Simulation summary

At the DFT-LDA level, Pb substituting for Ga (site 2 of 2) in In2GeGa2Te5 (Cm) (1 in 6) (remark: doubtful: it includes the strain energy of another functional's geometry) shows a substitution energy of 0.01 eV.

According to r²SCAN, Sn4Cu4Pd7Ni (P-43m, #215) has a density of 10.49 g/cm³, a mean distance to the nearest neighbour of 2.670 Å, a lattice constant a of 6.237 Å, a mean distance from Ni to its 8 nearest neighbours of 2.640 Å and a mean distance from Pd to its 8 nearest neighbours of 2.710 Å.

According to GGA-PBEsol, the (11-20) surface of SnTe2 (P-3m1) (10.7 Å film) has a density of states within about 0.2 eV of the Fermi level of 0.631 states/eV per atom.

According to GGA-PBEsol, SnHgK2Te4 (I-42m, #121) has a formation energy of -0.55 eV/atom.

According to TM, WTaSe3Te (P-6m2, #187) has a density of states within about 0.4 eV of the Fermi level of 0.427 states/eV per atom.

According to HISS, titanium-site vanadium in NbTi2Mg (P4/mmm, #123) (substituted fraction x = 1/16) has a density of states within about 0.4 eV of the Fermi level of 0.855 states/eV per atom.

According to TM, palladium-site indium in Pd2Co3 (P63/mmc, #194) (25% In doping) has a density of states within about 0.4 eV of the Fermi level of 0.930 states/eV per atom, a spin polarisation near the Fermi level of -62.86 %, a net spin moment of the cell of 11.43 μB and a largest spin moment on one atom of 1.991 μB.

At the r²SCAN level, a neutral interstitial carbon atom in La2H5 (I41/amd, #141) (28-atom host supercell, H-rich regime) shows a formation energy of 1.15 eV.